Simulation summary

bare RuAl(110), surface Ru atom (bonded to 6 Al and 4 Ru, and to Br of the adsorbate; 0.1 Å above the adsorbate-free surface's top heavy atom; one of 2 alike) beside adsorbed atomic Br, coverage 1.00 per nm²
functional: r2SCAN ΔSCF on r2SCAN+rVV10 geometries
remark: its lab check passed, but had no case like this
core-level Ru 3d5/2 binding-energy shift (relative to the substrate's own line): 0.07 eV
initial-state part of the Ru 3d5/2 shift (relative to the substrate's own line): 0.21 eV
final-state (screening) part of the Ru 3d5/2 shift (relative to the substrate's own line): -0.14 eV